We ran DFT-HSE06 on a neutral Sr vacancy (next to 4 Ga and 12 Zn) in Sr3Zn8Ga3 in P-1 (28-atom cell, from the pure elements) (remark: doubtful: it includes the strain energy of another functional's geometry) and found that its defect formation energy is 2.0 eV.
When neutral antisite silver on the indium sublattice (AgIn) in orthorhombic In2Ag3Au8 in Cmmm (pure-element reservoirs, 26-atom supercell) is calculated with PET-MAD-S 1.6 (machine-learned potential), the defect formation energy is 0.9 eV.
When neutral antisite titanium on the aluminum sublattice (TiAl) in trigonal Al2Ti6N in P-3m1 (pure-element reservoirs, 27-atom supercell) is calculated with DFT-r2SCAN, the defect formation energy is 1.5 eV.
When a neutral missing nitrogen atom (VN) (next to 3 Ge and 1 Si) in cubic SnGe4SiN8 in F-43m (pure-element reservoirs, 28-atom supercell) is calculated with DFT-r2SCAN, the defect formation energy is 3.6 eV.
We ran r2SCAN+D3(BJ) on a neutral missing sulfur atom (VS) in orthorhombic WSSe in Pnnm (pure-element reservoirs, 24-atom supercell) and found that its defect formation energy is 3.7 eV.
We ran optB88-vdW on a neutral missing fluorine atom (VF) in trigonal ordered In0.5Ga0.5F3 in P-31c (pure-element reservoirs, 48-atom supercell) (remark: doubtful: it includes the strain energy of another functional's geometry) and found that its defect formation energy is 4.9 eV.
We ran DFT-HSE06 on a neutral phosphorus interstitial (P_i) in trigonal Rh2LaP2 in P3221 (pure-element reservoirs, 30-atom supercell) (remark: doubtful: it includes the strain energy of another functional's geometry) and found that its defect formation energy is 1.3 eV.
We ran DFT-r2SCAN on a neutral missing fluorine atom (VF) (1-fold site) in monoclinic TiAg2BaF8 in P2/m (pure-element reservoirs, 36-atom supercell) and found that its defect formation energy is 4.5 eV.
When a neutral fluorine interstitial (F_i) in tetragonal PdRb2F5 in P4/mmm (pure-element reservoirs, 32-atom supercell) is calculated with DFT-r2SCAN, the defect formation energy is -1.2 eV.
We ran PET-MAD-S 1.6 (machine-learned potential) on a neutral missing nitrogen atom (VN) (site 3 of 5) in monoclinic WNb5CN5 in Cm (pure-element reservoirs, 36-atom supercell) and found that its defect formation energy is 1.9 eV.
When a neutral missing carbon atom (Va_C) in rhombohedral V3C2 in R-3c (40-atom cell, V-rich growth conditions) is calculated with DFT-r2SCAN, the defect formation energy is -0.1 eV.
We ran r2SCAN+rVV10 on a neutral missing indium atom (VIn) (site 1 of 2) in orthorhombic GaIn4B2As7 in Imm2 (pure-element reservoirs, 28-atom supercell) and found that its defect formation energy is 2.7 eV.
When a neutral missing barium atom (VBa) in orthorhombic Mg2BaS3 in Immm (pure-element reservoirs, 30-atom supercell) is calculated with DFT-HSE06 (remark: doubtful: it includes the strain energy of another functional's geometry), the defect formation energy is 8.0 eV.
When neutral antisite thallium on the osmium sublattice (TlOs) in rhombohedral TlOsO3 in R-3 (pure-element reservoirs, 40-atom supercell) is calculated with DFT-PBEsol, the defect formation energy is 0.6 eV.
We ran DFT-HSE06 on a neutral missing germanium atom (VGe) (site 4 of 8) in monoclinic RuMo2TaGe8 in Pm (pure-element reservoirs, 24-atom supercell) (remark: doubtful: it includes the strain energy of another functional's geometry) and found that its defect formation energy is 3.3 eV.
We ran DFT-r2SCAN on neutral antisite sulfur on the selenium sublattice (SSe) in trigonal Y2SSeH2 in P-3m1 (pure-element reservoirs, 54-atom supercell) and found that its defect formation energy is -0.4 eV.